* free pair of neutral iron and rubidium atoms, lowest electronic state found, positive if the Rb end is positive: scalar-relativistic r2SCAN dipole moment (0.25 Å apart) 3.05 D, dipole moment (0.3 Å apart) 3.01 D, dipole moment (0.35 Å apart) 1.74 D, dipole moment (0.4 Å apart) 3.49 D, dipole moment (0.45 Å apart) 2.89 D, dipole moment (0.5 Å apart) 1.18 D